Compound, Symmetry, System, Method, Remark, Energy of formation [eV/atom], experiment
Zn3Al2O6, R3m, -, SevenNet-l3i5 (machine-learned potential), -, -2.09, -
Sn5Ge3C2, Cm, -, PBE+D3(BJ), doubtful: it includes the strain energy of another functional's geometry, 0.52, -
ordered Cd0.5Mg0.5S, "P3m1, trigonal", -, MACE-MPA-0+D3(BJ) (machine-learned potential), -, -1.09, -
AuCuIn intermetallic, "P6_3/mmc, hexagonal", -, PBE, doubtful: it includes the strain energy of another functional's geometry, 0.00, -
CN2NbW2, "Pm, monoclinic", -, LDA, doubtful: it includes the strain energy of another functional's geometry, -0.64, -
niobium tungsten silicide NbWSi4, "C2/m, monoclinic", -, PBE, -, -0.41, -
gamma-Ge3N4, -, -, TPSS, doubtful: it includes the strain energy of another functional's geometry, 0.03, "Ge3N4 (phase not stated): formation enthalpy -65.3 kJ/mol, or -0.0967 eV/atom (298 K)"
Cd4GeO12SiSn2, "R-3, rhombohedral", -, MACE-MPA-0 (machine-learned potential), -, -1.64, -
sodium manganese silver oxide Na2Mn2Ag3O6, "P-31m, trigonal", -, PBE+U, -, -1.32, -
NiRhAl2 intermetallic, "P4/mmm, tetragonal", -, SevenNet-0 (machine-learned potential), -, -0.88, -
titanium tungsten carbide TiWC, "P3m1, trigonal", -, PBE, -, -0.50, -
gallium aluminum phosphide Ga5AlP6, "C222, orthorhombic", -, PBEsol, doubtful: it includes the strain energy of another functional's geometry, -0.46, -
TaNbHf3Mn intermetallic, "R3m, rhombohedral", -, MACE-MPA-0 (machine-learned potential), -, 0.19, -
NiCu2Al intermetallic, "P2/m, monoclinic", -, PET-OMat-S (machine-learned potential), -, -0.25, -
HfTi3Si4, P21/m, P21/m order with 40% unlike pairs, PBE, -, -0.77, -
PbSi, Fm-3m, -, PBEsol, doubtful: it includes the strain energy of another functional's geometry, 0.50, -